amorphous SiO2 with 4.1 OH/nm², reaction O-H* + MoF6 → O-MoF5* + HF at a full inhibitor layer of butylphosphonic acid (bound by BuPO3H2 + OH* → PC4H10O3* + H2O; 3.4 per nm²), slab cell with a surface area of 1.45 nm² by r²SCAN+rVV10 (remark: one patch of a glass that a learned potential made; the slab has a lower form) => Bader atomic charge of the O atom taking part in the reaction, at the transition state -1.46 e, Bader atomic charge of the H atom taking part in the reaction, at the transition state 0.69 e, Bader atomic charge of the Mo atom taking part in the reaction, at the transition state 3.15 e, Bader atomic charge of the F atom taking part in the reaction, at the transition state -0.66 e